amorphous In-Zn mixed oxide with a molar In-to-Zn ratio of 1:2, O atom (bonded to 1 In and 3 Zn; 3.25 Å from the defect) at an O vacancy (charge +2; the missing O was bonded to 1 In and 3 Zn; nearest metals Zn at 2.1 Å, Zn at 2.3 Å, In at 2.6 Å, Zn at 2.9 Å and Zn at 2.9 Å) / r2SCAN meta-GGA (remark: not checked against measurements; a learned potential made the glass; without the cell's charged background, about 0.2 eV higher per unit of positive charge; with the core hole its sign may differ) / initial-state O 1s binding-energy shift (relative to its element's mean in the defect-free film): -0.04 eV / initial-state O 1s binding-energy shift (relative to the same atom without the defect): -0.09 eV
a-InGaZnO (In:Ga:Zn = 2:1:3), O atom (bonded to 1 In, 1 Ga and 2 Zn; 3.15 Å from the defect) at an O vacancy (charge +2; the missing O was bonded to 3 In and 1 Zn; nearest metals In at 2.2 Å, Zn at 2.4 Å, In at 2.4 Å, In at 2.5 Å and Zn at 2.8 Å) / r2SCAN meta-GGA (remark: not checked against measurements; a learned potential made the glass; without the cell's charged background, about 0.2 eV higher per unit of positive charge; with the core hole its sign may differ) / initial-state O 1s binding-energy shift (relative to its element's mean in the defect-free film): -0.09 eV / initial-state O 1s binding-energy shift (relative to the same atom without the defect): 0.17 eV